Simulation summary

rev-vdW-DF2 predicts that the TaN(10-11) surface reaction Ta(NH<sub>3</sub>)Cl<sub>4</sub>* → Ta(NH<sub>3</sub>)Cl<sub>3</sub>* + Cl* (ε phase, N-terminated slab) (remark: the saddle is mainly another motion than the bond's breaking) has a tantalum-chlorine distance in the activated complex (bond being broken) of 2.53 Å, a ν<sub>imag</sub> of the transition state (magnitude, slab frozen) of 47 cm⁻¹, a net atomic Bader charges summed over the adsorbate in the transition state of -0.63 e and a zero-point energy correction to the forward activation energy of -0.03 eV.